Computed values

HSE06 run on CdZn2Te3(1 0 0) in Cmc21, No. 36, 6.6-Å-thick slab finished: ionization energy = 6.10 eV
HSE06 run on K2ThAu2Te4(0 1 0) in C2/m, No. 12, 9.1-Å-thick slab finished: ionization energy = 4.71 eV
r2SCAN run on Sr2TeBr2 in P-3m1, (11-20) surface, 9.5 Å film finished: ionization energy = 5.09 eV
HISS run on CuSn2GaO4(1 0 0) in C2/m, No. 12, 11.3-Å-thick slab finished: ionization energy = 5.35 eV
HSE06 run on SrHN(1 0 0) in Cmcm, No. 63, 12.9-Å-thick slab finished: ionization energy = 2.77 eV
MS1 run on BaAgVTe3(0 1 0) in P21/m, No. 11, 8.5-Å-thick slab finished: ionization energy = 4.43 eV
PBEsol+U run on CsTlZn2Sb2(11-20) in P-3m1, No. 164, 11.3-Å-thick slab finished: ionization energy = 3.61 eV
N12 run on PbZnTe2 in R3m, No. 160, isolated sheet, number of layers: 2 (remark: doubtful) finished: ionization energy = 4.95 eV
PBEsol run on palladium(II) metaarsenate(11-20) in P-31m, No. 162, 7.4-Å-thick slab finished: ionization energy = 6.53 eV
r2SCAN+D3(BJ) run on ZrGeSeTe3 in Cmc21, sheet, 2 layers finished: ionization energy = 4.94 eV
PBEsol run on In8Te2Se3S3, sheet (remark: doubtful) finished: ionization energy = 5.41 eV
HSE06 run on Ga4AlN2As3(11-20) in R3m, No. 160, 3.7-Å-thick slab finished: ionization energy = 5.96 eV
LDA run on ordered Mg0.25Zn0.75S0.25Se0.75(11-20) in P3m1, No. 156, 9.9-Å-thick slab finished: ionization energy = 6.11 eV
r2SCAN run on Sn2Te5 in C2/m, (100) surface, 11.7 Å film finished: ionization energy = 4.84 eV
r2SCAN run on ordered Ga0.5Al0.5Se0.5S0.5 in P-3m1, No. 164, isolated sheet, 1 monolayer (remark: doubtful) finished: ionization energy = 5.83 eV
r2SCAN run on titanium orthosilicate(0 1 0) in Cmmm, No. 65, 12.6-Å-thick slab finished: ionization energy = 7.96 eV